DFT results

bare Ir(111) surface, ordered monolayer of the alkyne C20H38 (R-C≡CH → RCC* + ½ H2, R = octadecyl), packing density 4.49 molecules/nm², 2 per supercell / r2SCAN+rVV10 on rev-vdW-DF2 geometries (remark: not checked against measurements) / work function of the bare surface 5.64 eV
bare Ti(0001) surface, ordered monolayer of the phosphonic acid C12H27O3P (R-PO(OH)2 → RPO3H* + ½ H2, R = dodecyl), packing density 3.37 molecules/nm², 1 per supercell / BEEF-vdW on rev-vdW-DF2 geometries (remark: not checked against measurements; r2SCAN+rVV10's magnetism here may be an artefact) / work function of the bare surface 4.53 eV
bare Al(111) surface, ordered monolayer of the thiol C18H38S (R-SH → RS* + ½ H2, R = octadecyl), packing density 4.84 molecules/nm², 1 per supercell / BEEF-vdW on rev-vdW-DF2 geometries (remark: not checked against measurements) / work function of the bare surface 4.32 eV
bare Rh(111) surface, ordered monolayer of the alkyne C8H6 (R-C≡CH → RCC* + ½ H2, R = phenyl), packing density 4.6 molecules/nm², 2 per supercell / optB88-vdW on rev-vdW-DF2 geometries (remark: not checked against measurements; noisy by about 0.05 eV) / work function of the bare surface 5.47 eV
bare Cu(110), ordered monolayer of the carboxylic acid C13H26O2 (R-COOH → RCOO* + ½ H2, R = dodecyl), 4.46 molecules per nm², 2 per cell / r2SCAN+rVV10 on rev-vdW-DF2 geometries (remark: not checked against measurements) / work function of the bare surface 4.56 eV